At the GGA-PBE level, ordered Hf0.25Ti0.75N (C2/m) ((001) plane strained biaxially by +4.5%) shows a DOS near EF (about ±0.2 eV) of 0.483 states/eV per atom, an energy relative to the unstrained structure of 62.25 meV per atom and an average in-plane stress (tensile positive) of 20.16 GPa.
According to PET-OMat-S (machine-learned potential), Pd3Li3Al2 (Pmm2) has a ΔHf of -0.53 eV per atom.